First-principles data

Rh8Pd (I4/mmm), neutral boron interstitial, 27-atom supercell, Rh-rich conditions | r²SCAN-L (remark: doubtful: it includes the strain energy of another functional's geometry) | formation energy E_f: 0.27 eV
In7AlPSb7 (Pm) | HSE06 | enthalpy of formation: 0.01 eV/atom